Simulation summary

## Au3Ba2Ge4Mg (P-4m2)
DFT (r2SCAN) results
reflectance at 450 nm: 44 %
reflectance at 550 nm: 43 %
reflectance at 633 nm: 45 %
reflectance at 650 nm: 47 %